DFT results

[r2SCAN meta-GGA] Ta-Ni-Pd compound Ta2Ni5Pd5 (space group Pmmm): computed band gap = 0.00 eV
[PBEsol+DMFT] FeMnO3 (iron manganese oxide) (space group P2_1/m), external pressure of 8 GPa: largest lasting moment of a d shell in the paramagnet = 3.769 μB, largest instantaneous moment of a d shell = 3.800 μB
[DFT-LDA] Li2CdGeSe2Te2 (space group Fmm2) (remark: doubtful: it includes the strain energy of another functional's geometry): formation energy = -0.56 eV/atom
[r2SCAN meta-GGA] TaVSi2 (space group R-3m): volume = 15.6 Å³/atom